Simulation summary

Calculations on tetragonal SrCu₂SiTe₄ in I4̄2m, No. 121 with HSEsol yield an enthalpy of formation of -0.56 eV per atom.

Calculations on rhombohedral YAlF₆ in R3̄, No. 148 with DFT (r2SCAN) yield a calculated minimum direct band gap of 8.46 eV.

Calculations on trigonal MnCo₃Ge₂ in P3̄m1, No. 164 with DFT (r2SCAN) yield a ρ of 8.91 g/cc, a formation energy with respect to competing phases of 30 meV per atom, an energy of cohesion of 4.38 eV per atom and a N(E_F) of 0.28 per eV per atom.

With DFT (r2SCAN), we obtain for MgTiPt2As2 in R3m an enthalpy of formation of -0.84 eV per atom.

With r2SCAN+U, we obtain for monoclinic CoFeO(AsO₄) in C2/c, No. 15 a largest altermagnetic band splitting of 0.49 eV, an avg. altermagnetic splitting ΔE_avg of 0.073 eV and an altermagnetic (AM) stabilisation energy ΔE = min(E_non-AM) − min(E_AM) of 16.6 meV per magnetic atom.

Calculations on tetragonal NaSr₂GdTe₄ in I4/mmm, No. 139 with DFT (r2SCAN) yield an atomic volume of 35.1 Å3/atom.

With DFT (r2SCAN), we obtain for Pr5Pt3Au in P63/mcm a G of 9 GPa and a Young's modulus of 26 GPa.

Calculations on hexagonal LiSnN in P6₃mc, No. 186 with vdW-DF-cx yield an enthalpy of formation of -0.28 eV per atom.